Simulation summary

## VFePt2 in P4/mmm, tetragonal
PBEsol+DMFT results
largest lasting moment of a d shell in the paramagnet: 1.787 μB
largest instantaneous moment of a d shell: 2.402 μB

## AgAlTe2 in I-42d, Ni substituting for Ag, 1 in 8
MACE-MPA-0 (machine-learned potential) results
substitution energy: 0.77 eV

## Pd13Al9 in P-3m1, trigonal, zinc at the aluminum position (site 1 of 3), 1/18 substitution
r²SCAN+rVV10 results
density of states within about 0.4 eV of the Fermi level: 0.307 states/eV per atom

## Ba2Sn3O8 in C2/m, monoclinic, (110) slab, 11.4-Å-thick slab
r2SCAN results
electron affinity: 2.54 eV

## Ba4SrSn3O12 in Im-3m, neutral Sn vacancy, 40-atom cell
r2SCAN results
density of states within about 0.4 eV of the Fermi level: 0.931 states/eV per atom

## Hf3TiS4Se4 in P-3m1, trigonal, neutral titanium self-interstitial, 36-atom supercell, elemental reference states
SevenNet-l3i5+D3(BJ) (machine-learned potential) results
defect formation energy: -1.67 eV

## IrCo3Ni2 in P3m1, trigonal, (11-20) slab, 3.8-Å-thick slab
PBEsol results
net moment: 1.32 μB/atom

## Au5Cu3 in P4/mmm, tetragonal, (110) slab, 8.0-Å-thick slab
EAM (force field) results
surface energy: 1.24 J/m2

## BaCu2Sb2 in P4/nmm, tetragonal, (100) slab, 4.6-Å-thick slab
PBEsol results
surface energy: 0.66 J/m2

## Ge3Si2 in I41/amd, tetragonal, neutral germanium vacancy (next to 2 Ge and 2 Si), 30-atom host supercell
HSE06 results
remark: doubtful: a label or description may not fit the structure that was computed
calculated widest gap near the Fermi level: 0.204 eV
calculated gap between filled and empty levels: 0.000 eV
experiment: Si0.4Ge0.6 (alloy, amorphous): optical gap 1.41 eV (film, hydrogenated alloy)

## rock-salt KI
PET-OMAD-S (machine-learned potential) results
bulk modulus: 12 GPa
experiment: bulk modulus 12.2 GPa (NaCl structure, 298 K, from single-crystal elastic constants)

## CaTiF6 in Fm-3m, (001) surface, 12.3 Å film
BEEF-vdW results
ionization energy: 9.56 eV

## KSnF3 in R-3, rhombohedral, (10-11) slab, 5.3-Å-thick slab
HISS results
calculated smallest direct gap: 5.299 eV

## LaSAt in R-3m, neutral At vacancy, 24-atom cell
TASK results
calculated widest gap near the Fermi level: 2.619 eV
calculated gap between filled and empty levels: 0.837 eV

## Nb3AlC in Cmcm, orthorhombic, neutral niobium vacancy (15-fold site), 30-atom supercell, elemental reference states
PBEsol results
defect formation energy: 4.05 eV

## LaRh6Sn4 in P-6m2, hexagonal, lead at the tin position (9-fold site), 1/12 substitution
PBEsol results
density of states within about 0.4 eV of the Fermi level: 0.503 states/eV per atom

## Y3Ag2Al7 in C2/m, Sn substituting for Al (6-fold site), 1 in 21
r2SCAN results
substitution energy: 0.44 eV

## Sr2Cu3InSn4 in C222, orthorhombic, yttrium at the strontium position, 1/6 substitution
HSE06 results
density of states within about 0.4 eV of the Fermi level: 0.226 states/eV per atom

## Cs4CuAgNb2S8 in F222, orthorhombic
HSE06 results
density: 3.614 g/cm³
mean distance to the nearest neighbour: 2.630 Å
lattice constant a: 5.807 Å
lattice constant b: 14.41 Å
lattice constant c: 25.15 Å
mean distance from Ag to its 4 nearest neighbours: 2.524 Å

## Mg2GaIn3O8 in R3m
HSE06 results
calculated band gap: 3.01 eV

## Fe2Pt2Cu5Ni in Pm, monoclinic
MACE-MPA-0 (machine-learned potential) results
shear modulus (Hill average): 60.72 GPa
Young's modulus (Hill average): 161.1 GPa
highest zone-centre vibration of the computed cell: 242.7 cm⁻¹
energy of mixing from FePtNi3 and FePtCu3 in the R3m structure: 8.340 meV/atom
Poisson's ratio (Hill average): 0.327
longitudinal speed of sound in a polycrystal: 4.584 km/s

## Ti4SnN2O in P-6m2, hexagonal, neutral titanium vacancy (3-fold site), 32-atom supercell, elemental reference states
LDA results
remark: doubtful: it includes the strain energy of another functional's geometry
defect formation energy: 2.60 eV

## Ru2Ir2Co in R3m, rhombohedral
PBEsol results
net moment: 0.30 μB/atom

## Pd8GaTe2 in P-1, triclinic, indium at the palladium position (next to 8 Pd and 3 Te), 1/24 substitution
HSE06 results
density of states within about 0.4 eV of the Fermi level: 0.314 states/eV per atom